| Formula | Case | Method | Remark | Stable charge state at the a-Y2O3 VBM [e] | Most stable charge state when EF lies at the CBM of a-Y2O3 [e] |
|---|---|---|---|---|---|
| O-vacancy defect near the interface of an amorphous Y2O3 film on amorphous SiO2 | 1.7 Å into the amorphous Y2O3 from interface 1, at a site bonded to 4 Y | HISS | one site in one model; shallow levels aren't counted; a lower structure may be missing | 2 | 0.00 |